At the HSE06 on r2SCAN geometries level, a Zn atom (bonded to 4 O; 2.78 Å from the defect) at interstitial H (charge -1; as H on metal; nearest metals Zn at 1.7 Å, In at 1.8 Å, Zn at 2.7 Å, Zn at 2.8 Å and Zn at 2.8 Å) in amorphous In-Zn oxide (In:Zn = 1:1) (remark: such values missed their lab check; a learned potential made the glass; usually not the lowest form at this charge) shows a quadrupole coupling C_Q of ⁶⁷Zn of 23.3 MHz. According to r2SCAN + defect scattering theory, cubic RhAl (space group #221) (remark: not checked against measurements; may not be converged with the cell's size) has a residual resistivity per at.% of excess Rh (dilute limit, with Al vacancy as the compensating defect) of 9.74 μΩ cm and a residual resistivity per at.% of excess Al (dilute limit, with Rh vacancy as the compensating defect) of 10.4 μΩ cm. According to r2SCAN+rVV10, the reaction tBuCOOH → C5H10O2(CH3)* (in which the surface's Si-C bond parts, with what it took from the surface in brackets; tBuCOOH = pivalic acid) on methyl-terminated amorphous SiO2 with residual OH (2.8 Si-CH3 and 1.4 OH per nm²), a model of SiOCH (simulation cell cross-section 1.45 nm²) (remark: one patch of a glass that a learned potential made; the slab may have a lower form) has a O-Si distance at the transition state (a bond that the reaction forms) of 1.78 Å, a C-C distance at the transition state (a bond that the reaction forms) of 1.98 Å, a Si-C distance at the transition state (a bond that the reaction breaks) of 2.12 Å and a lower bound on the transition state's imaginary frequency of 559 cm-1. According to r2SCAN+rVV10, one CH4 molecule in hydrogenated amorphous SiCN with 39 atomic percent hydrogen (simulated as Si36N22C28H54) (at the transition state in the bottleneck of one cell, centered 1.97 Å from the nearest atom of the unperturbed glass, shortest contact H···H 1.91 Å) (remark: the glass is a bond-switching model; one of the path's saddles is unconfirmed, so the barrier may be too low) has a Bader charge of the molecule of -0.01 e, a longest bond length in the molecule of 1.092 Å, a largest displacement of an atom of the glass of 0.47 Å and a strain energy of the glass of 0.27 eV. At the RPBE//r2SCAN+rVV10 level, the reaction 1/2 N2(g) → N(surface) on N-covered Al(111) at a coverage of 10.9 N atoms/nm², starting from the clean surface (0.83 nm^2 surface supercell) (remark: r2SCAN+rVV10 missed its lab check; a rebuilt layer, which a real surface needn't reach) shows a mean reaction energy (from zero up to this coverage) of -1.30 eV and a mean reaction energy (from 7.3 per nm² up to this coverage) of -1.72 eV. At the r2SCAN-D4//ωB97X-D3(BJ) level, the gas-phase dissociative ionization e⁻ + GaMe(PH3) → GaMe⁺ + PH3 + 2 e⁻ (remark: not checked against measurements) shows a thermochemical threshold energy at 0 K of 7.87 eV. According to HSE06 on r2SCAN geometries, an O atom (bonded to 4 In; 3.26 Å from the defect) at an O vacancy holding one H (charge +1; as H on metal; the missing O was bonded to 4 In; nearest metals In at 1.9 Å, In at 2.2 Å, In at 2.3 Å, In at 2.5 Å and In at 3.7 Å) in In2O3 in the amorphous state (remark: such values missed their lab check; a learned potential made the glass; the sign means little, as η is near 1) has a quadrupole coupling C_Q of ¹⁷O of -3.05 MHz. According to transition-state theory on optB88-vdW//r2SCAN+rVV10, the reaction butanal → butanal* (bound by its C and its O) on a-HfO2 with a surface OH coverage of 6.7 per nm² (A = 1.19 nm², P = 10 Pa) (remark: r2SCAN+rVV10 missed its lab check on sticking probabilities; one patch of a glass that a learned potential made; with estimated vibrations) has a log10 of the rate constant of the reaction from the adsorbed state in s⁻¹ (250 °C) of 8.1. According to ωB97M-V//r2SCAN+rVV10, the etch step (*Si)2(*SiH)SiH + F2(g) → (*Si)2SiHF + *SiHF (F2 breaking the Si-Si dimer bond) on silicon (100)-(2×1) with a single hydrogen on each dimer atom (1.18 nm^2 surface supercell) (remark: not checked against measurements) has a reaction energy (from the separated reactants to the product) of -7.97 eV and a reaction energy (from the separated reactants to the product, at the best site found) of -8.06 eV. At the scalar-relativistic r2SCAN level, a two-atom system of uncharged H and K in free space (lowest state found, head-on (180° c.m. scattering), c.m. energies) (remark: not checked against measurements) shows a distance of closest approach (at 1000 eV) of 0.1303 Å and a distance of closest approach (at 3000 eV) of 0.0615 Å. According to PBEsol on r2SCAN geometries, a Cu interstitial defect in cubic TiC (space group #225) (remark: not checked against measurements; it pushes an atom of C off its site) has a solution energy (against bulk Cu) of 5.37 eV. According to HSE06 ΔSCF on r2SCAN+rVV10 geometries, an N atom (in C6H18HfN3; bonded to 2 C and Hf, and to Ge of the surface) of the adsorbed product of the step Hf(NMe2)4 → Hf(NMe2)3* + NMe2* on adsorbate-free Ge(100) with buckled Ge-Ge dimers in a p(2×2) arrangement (surface coverage 0.78 nm⁻²) (remark: not checked against measurements; the product may have lower forms) has a core-level N 1s binding-energy shift (relative to N bonded to 2 C and Hf in gaseous Hf(NMe2)4) of 0.93 eV. At the transition-state theory on r2SCAN+rVV10 level, (cyclopentadienyl)trimethoxohafnium adsorbed on a full inhibitor layer of butanethiol (bound by BuSH → C4H9* + S* + ½ H2; 2.7 per nm²) on W(110) (clean surface) (simulation cell cross-section 1.48 nm²) (remark: not checked against measurements; with estimated vibrations) shows a Arrhenius activation energy of molecular desorption (250 °C) of 0.78 eV, a log10 of the prefactor of molecular desorption in s⁻¹ (250 °C) of 18.3, a log10 of the rate constant of molecular desorption in s⁻¹ (150 °C) of 9.0, a log10 of the rate constant of molecular desorption in s⁻¹ (250 °C) of 10.8 and a log10 of the rate constant of molecular desorption in s⁻¹ (350 °C) of 12.0. At the LAK on r2SCAN geometries level, a Zn atom (bonded to 5 O; 2.96 Å from the defect) at interstitial H (charge +1; as a hydroxyl; nearest metals Zn at 2.3 Å, In at 2.5 Å, In at 2.6 Å, Ga at 2.8 Å and Zn at 3.0 Å) in InGaZnO4 in the amorphous state (remark: such values missed their lab check; a learned potential made the glass) shows a quadrupole coupling C_Q of ⁶⁷Zn of -23.3 MHz. At the binary-encounter-Bethe (BEB) theory on Hartree-Fock orbitals with an ωB97M-V threshold level, gaseous H2NCH2CH2NH2 (name: ethylenediamine) (remark: not checked against measurements) shows an electron-impact ionization rate coefficient (Maxwellian electrons, kT = 2 eV) of 2.6e-16 m³/s, an electron-impact ionization rate coefficient (Maxwellian electrons, kT = 3 eV) of 2e-15 m³/s, an electron-impact ionization rate coefficient (Maxwellian electrons, kT = 5 eV) of 1.3e-14 m³/s and an electron-impact ionization rate coefficient (Maxwellian electrons, kT = 10 eV) of 6.7e-14 m³/s. According to rev-vdW-DF2, Ru(CH2CHCHCHCHCH)(CO)3 (with cyclic CH2CHCHCHCHCH) adsorbed on the Ru(10-11) slab (remark: some starts fell apart, so it may be short-lived) has a net Bader charge on the adsorbate of -1.27 e, a work function change on adsorption (one adsorbate per 1.59 nm²) of -0.34 eV and a highest harmonic wavenumber of the adsorbate of 3076 cm-1. At the rev-vdW-DF2 level, splitting of chemisorbed AlH(CH3) into adsorbed Al(CH3) and a hydrogen adatom on Al-terminated RuAl(100) (remark: this method puts whole depositions too far uphill) shows a reaction energy (each species adsorbed separately) of 0.69 eV. According to r2SCAN-D4/SMD//B3LYP-D4 with no outer waters, the aqueous conversion of [Ga(C6H4O2)2(H2O)]⁻ (trigonal bipyramidal, singlet, ligand bound by 4 phenolic O) to [Ga(C6H4O2)2]⁻ (tetrahedral, singlet, ligand bound by 4 phenolic O) (balanced by liquid water; ligand, in any protonation state: catecholate) (remark: not checked against measurements) has a standard Gibbs energy change at 25 °C of 8.3 kJ/mol. At the r2SCAN+rVV10//rev-vdW-DF2 level, the reaction MoO2Br2* + BH2* → MoO2Br* + BH2Br* on Mo(110) (remark: this method puts whole depositions too far uphill) shows a reaction energy (each species adsorbed separately) of 0.93 eV. At the PBE0-D3(BJ)//ωB97X-D3(BJ) level, the formation of [SiF3]⁻ together with rearranged [OCH2CF3]⁺ by electron impact on SiF3(OCH2CF3)(g) (remark: not checked against measurements) shows a thermochemical threshold energy at 0 K of 10.74 eV. At the HISS level, substitutional N on the O site in amorphous In-Ga-O (In:Ga = 1:1) (O site with Ga–O = 1.83 Å and In–O = 2.11, 2.16 Å before defect formation, EF = E_CBM, chemical potentials from ½N2 and ½O2) (remark: a learned potential made the glass; not checked against measurements, and a related check on crystals missed; one site in one model) shows a formation energy (charge +1) of 5.97 eV and a formation energy (charge -1) of 3.67 eV. According to PBEsol on rescaled r2SCAN geometries (VASP), As on Ga's site at the antiphase boundary on (110) in GaP (space group F-43m) (after sliding sideways from the ideal structure, charge 0) (remark: not checked against measurements; the reference site may not be converged) has a segregation energy (on the site nearest the fault plane, negative if bound) of -0.487 eV. According to LC-ωPBE-D3(BJ)/SMD//B3LYP-D4, the aqueous cleavage of the Ti-O bond of Ti(OH)2F-OTi(OH)3 (a cluster model of TiO2) by H3PO4 (3 further explicit waters, etchant at 1 mol/L, a path on which the metal first binds the new group) (remark: this method missed its lab check; rough, as its top isn't a saddle; the metal has fewer neighbors than in many solids, so may react far more easily than its film; the metal may hold too few waters; ωB97M-V's barriers on metals are below measured ones; forms with a further bridge, which can be much lower, were left out) has a Gibbs energy barrier at 25 °C (largest rise from the reactants or any minimum reached first, even off the path) of 50.4 kJ/mol and a log10 of the Eyring rate per bond in s⁻¹ (25 °C, 1 mol/L of etchant) of 4.0. At the HSE06 (partly with r2SCAN force constants) + T-matrix and Boltzmann transport level, Al-site Mo in corundum (Al2O3) (q = +3, defect density 1×10²⁰ cm⁻³, without phonon-carrier scattering, orientational average) (remark: the same calculation in r2SCAN missed its lab check on dopants that give free carriers; the defect's scattering is probably a little low; may not be converged in the phonon mesh) shows a lattice thermal conductivity at 300 K (with only the defect's force-constant change) of 28.8 W/(m K).